Computed values

At the RPBE ΔSCF on r2SCAN+rVV10 geometries level, a C atom (bonded to 2 H and 2 C; one of 2 alike) of intact adsorbed 3-hexyne on bare Mo(110) (coverage 0.89 per nm²) (remark: not checked against measurements) shows a core-level C 1s binding-energy shift (relative to C bonded to 2 H and 2 C in gaseous hexyne, after adding the adsorbate-free surface's work function) of -1.87 eV.